First-principles data

clean Mo(110) vs. amorphous SiO2 with 4.1 OH/nm², initial uptake of bis(tert-butylimido)bis(dimethylamido)molybdenum after the inhibitor butylphosphonic acid (100 Pa; a full layer wherever it stays), precursor pressure of 10 Pa; transition-state theory on rev-vdW-DF2//r2SCAN+rVV10 (no better than guessing on published processes) (remark: this method missed its lab check on sticking probabilities; first steps on ideal surfaces, not a film's selectivity; one patch of a glass that a learned potential made; the slab has a lower form; this approach missed its lab check on selectivity; uptake on Mo(110) is rough; uptake on SiO2 is rough); log10 of the uptake rate on Mo(110) over that on SiO2 (150 °C): -55.0; log10 of the uptake rate on Mo(110) over that on SiO2 (250 °C): -44.5